Simulation summary

Ba2SrNa [Cmmm], on the lattice of Ba2SrCa by GGA-PBEsol -> density of states within about 0.2 eV of the Fermi level 1.313 states/eV per atom, Drude plasma energy (mean over directions) 2.727 eV, resistivity times mean free path, ρλ (mean over directions) 23.29 10⁻¹⁶ Ω m²
beta-magnesium pyrovanadate, (010) plane strained biaxially by -3%, remaining dimensions unchanged by r²SCAN -> lowest optical phonon at the zone centre (negative if imaginary) 81.37 cm⁻¹, mean electronic relative permittivity 3.896, long-wavelength refractive index (mean over directions) 1.974
Be<sub>6</sub>Te<sub>5</sub>O [P31m, trigonal] by DD-PBE0 -> calculated band gap 2.1 eV
In<sub>2</sub>Ga<sub>2</sub>S<sub>2</sub>TeSe [Pm, monoclinic] by GGA-PBEsol -> volume 24 Å³ per atom
PtS<sub>6</sub>F<sub>2</sub> [C2/m, monoclinic] by r2SCAN+rVV10 (remark: without LO-TO splitting) -> highest zone-center phonon 552 cm⁻¹
CuInAu<sub>2</sub>Sn<sub>2</sub> [R3m, rhombohedral], with the lattice vectors of AgInAu<sub>2</sub>Sn<sub>2</sub> by GGA-PBEsol -> resistivity times mean free path, ρλ (along c) 13.64 10⁻¹⁶ Ω m²
NbPt<sub>2</sub>S<sub>2</sub>Se<sub>4</sub> [P3m1, trigonal] by optB88-vdW (remark: doubtful: it includes the strain energy of another functional's geometry) -> formation energy -0.6 eV per atom
MgPb2ZnSe4 [P-42m] by r²SCAN -> volume 31 Å³ per atom
NbMoPt<sub>6</sub> [P-6m2, hexagonal] by GAM -> density of states within about 0.4 eV of the Fermi level 0.737 states/eV per atom
TaRu<sub>2</sub>Si [P4/mmm, tetragonal] by HSE06 (remark: doubtful: it includes the strain energy of another functional's geometry) -> formation energy -0.7 eV per atom
TiRuCN [P-3m1] by GGA-PBEsol (remark: doubtful: the cell is unstable against strain in DFT) -> elastic constant C11 418.7 GPa, elastic constant C12 158.1 GPa, elastic constant C13 185.9 GPa, elastic constant C33 583.9 GPa, elastic constant C44 -105.3 GPa
Ta<sub>2</sub>PtCu<sub>3</sub> [R-3m, rhombohedral] by HSE06 -> lowest optical phonon at the zone centre (negative if imaginary) 60.13 cm⁻¹
Ca<sub>2</sub>Pt<sub>2</sub>CoNiP<sub>4</sub> [C222, orthorhombic] by GGA-PBEsol -> volume 15 Å³ per atom
InGaAlAs3 [P3m1] by LDA (VWN) (remark: doubtful: the gap is so narrow that the bands may be crossed or inverted) -> calculated band gap 0.0 eV
BaLa<sub>2</sub>Ag [P4mm, tetragonal] by HSE06 -> lowest optical phonon at the zone centre (negative if imaginary) 44.94 cm⁻¹
GeSiO<sub>4</sub> [Cmmm, orthorhombic], at 9 GPa by r²SCAN (remark: without LO-TO splitting) -> highest zone-center phonon 946 cm⁻¹
YScGa2N4 [P4/mmm], on the lattice of YScIn2N4 by vdW-DF3-opt1 -> density of states within about 0.2 eV of the Fermi level 0.147 states/eV per atom
MgCd<sub>2</sub>ZnS<sub>2</sub>O<sub>2</sub> [Pm, monoclinic] by MACE-MPA-0 (machine-learned potential) -> formation energy -1.3 eV per atom
Rb<sub>2</sub>NaAgTiS<sub>4</sub> [C222, orthorhombic], with the lattice vectors of Rb<sub>2</sub>NaAgTiSe<sub>4</sub> by GGA-PBEsol (remark: without LO-TO splitting) -> highest zone-center phonon 408 cm⁻¹
PbAgO<sub>2</sub> [P4/mmm, tetragonal] by GGA-PBEsol -> density 9.672 g/cm³, mean distance to the nearest neighbour 2.249 Å, lattice constant a 4.200 Å, lattice constant c 3.378 Å, mean distance from the Pb site to its 8 nearest neighbours 2.695 Å
CaCd<sub>2</sub>ZnTe<sub>4</sub> [R3m, rhombohedral] by r2SCAN+SOC -> formation energy -0.8 eV per atom
Sr<sub>4</sub>Au<sub>4</sub>As<sub>3</sub>P [Imm2, orthorhombic], -1.5% biaxial strain parallel to (001) by GGA-PBEsol (remark: doubtful: the gap is so narrow that the bands may be crossed or inverted) -> calculated smallest direct gap 0.079 eV
Fe3N2 [I4/mmm], +1.5% uniaxial strain along [100], other dimensions held by GGA-PBEsol (remark: not the ground state) -> magnetic moment 0.0 μB per atom
Rb<sub>2</sub>Se (rubidium selenide) [Fdd2, orthorhombic], with the lattice vectors of Cs<sub>2</sub>Se by EV93 -> mean electronic relative permittivity 3.284, long-wavelength refractive index (mean over directions) 1.812